{"formula": "BeKP", "sg": "C2/m, No. 12", "xc": "DFT-r2SCAN", "minimum beryllium–phosphorus bond distance d_min [Å]": 2.11, "minimum potassium–beryllium bond distance d_min [Å]": 3.19}
{"formula": "PdMg₃Ba", "sg": "Pm3̄m, No. 221", "xc": "DFT-r2SCAN", "minimum magnesium–palladium bond distance d_min [Å]": 2.59, "minimum barium–magnesium bond distance d_min [Å]": 3.66}
{"formula": "Bi₃CeTl₄Se₈", "sg": "R3̄m, No. 166", "xc": "r²SCAN+rVV10", "minimum bismuth–selenium bond distance d_min [Å]": 2.96, "minimum cerium–selenium bond distance d_min [Å]": 2.97, "minimum thallium–selenium bond distance d_min [Å]": 3.26}
{"formula": "MnMg₂BaH₈", "sg": "P3̄m1, No. 164", "xc": "DFT-r2SCAN", "minimum manganese–hydrogen bond distance d_min [Å]": 1.62, "minimum magnesium–hydrogen bond distance d_min [Å]": 1.91, "minimum barium–hydrogen bond distance d_min [Å]": 2.78}